Simulation summary

* Na7CN2 (C2/m): r²SCAN heat of formation -0.27 eV per atom
* SrMnC2O6 (P-1): r2SCAN+U heat of formation -2.19 eV per atom
* Nb2YLaO2N4 (Pmc2_1): HSE heat of formation -1.96 eV per atom
* Hf4TeO11 (P-1): HSE heat of formation -2.88 eV per atom
* NbTi2C3 (P-3m1): r²SCAN heat of formation -0.89 eV per atom
* InCdHgNaTe4 (I-4): r²SCAN heat of formation -0.54 eV per atom
* Co6NbTa (Fm-3m): r²SCAN heat of formation -0.04 eV per atom
* Ga3Ni8Ti (Pm): r²SCAN heat of formation -0.36 eV per atom
* Ca2BO3Cl (P2_1/c): r²SCAN heat of formation -3.08 eV per atom
* Ni9Mg4Ge6 (P6/mmm): r²SCAN heat of formation -0.28 eV per atom
* Mo2HfN4 (Pnnm): r²SCAN heat of formation -1.10 eV per atom
* ZrDySb (I4/mmm): r2SCAN+rVV10 heat of formation -0.95 eV per atom
* AgGe2SbTe4 (R-3m): r²SCAN heat of formation -0.04 eV per atom
* GaS (gallium monosulfide) (R-3m): r2SCAN+rVV10 heat of formation -0.77 eV per atom [experiment: GaS (P63/mmc): formation enthalpy -209.2 kJ/mol (298 K)]
* NaGeTe2 (P2/m): r²SCAN heat of formation -0.51 eV per atom
* BP (boron monophosphide) (R3m): r2SCAN+rVV10 heat of formation -0.49 eV per atom [experiment: BP (cubic, F-43m): formation enthalpy -27.6 kcal/mol (298 K)]
* GeMoN2S (P3m1): HSE heat of formation -0.44 eV per atom
* MgGe (P4/mmm): r²SCAN heat of formation -0.04 eV per atom
* delafossite AgScO2 (R-3m): r2SCAN+rVV10 heat of formation -2.53 eV per atom
* wilkmanite (trinickel tetraselenide): r2SCAN+rVV10 heat of formation -0.34 eV per atom
* TlCs2P7 (Cc): r2SCAN+rVV10 heat of formation -0.37 eV per atom
* Pt6AsS11 (P2/m): r²SCAN heat of formation -0.44 eV per atom
* ScTiB4 (P6/mmm): r²SCAN heat of formation -1.01 eV per atom
* sphalerite zinc telluride: r2SCAN+rVV10 heat of formation -0.53 eV per atom [experiment: formation enthalpy -117.57 kJ/mol, or -0.60927 eV/atom]
* CsTaO3 (Pbcm): PBE0 heat of formation -2.56 eV per atom
* Ag3LiSi2O6 (P2_1): r2SCAN+rVV10 heat of formation -1.86 eV per atom
* Ag2BaSiTe4 (I-42m): r²SCAN heat of formation -0.63 eV per atom
* TaZr2YO8 (P2/c): r²SCAN heat of formation -3.59 eV per atom
* HgBaKSbO6 (F-43m): r2SCAN+rVV10 heat of formation -1.47 eV per atom
* Pd3Pt2GaI2 (I-4m2): r²SCAN heat of formation -0.27 eV per atom
* Cs3NbTe4 (Pnma): r2SCAN+rVV10 heat of formation -1.06 eV per atom
* Ca2YSiO (Pnma): r²SCAN heat of formation -1.52 eV per atom